First-principles data

When the Si_2Ge≡Ge• dangling bond with added F, near the SiO2/relaxed Si0.75Ge0.25(001) interface (0.9 Å from interface 1 on the Si0.75Ge0.25 side) is calculated with r²SCAN (remark: one site in one model; one charge is only metastable; a lower structure may be missing; the passivant doesn't stay bonded at the defect; the defect moves or rebonds away from this site; the same calculation in HSE06 missed its lab check), the trap energy ET − EV for the 0/-1 transition, with respect to the Si0.75Ge0.25 valence band is 1.38 eV, the trap energy ET − EV for the 0/-2 transition, with respect to the Si0.75Ge0.25 valence band is 1.22 eV and the trap energy ET − EV for the -1/-2 transition, with respect to the Si0.75Ge0.25 valence band is 1.06 eV.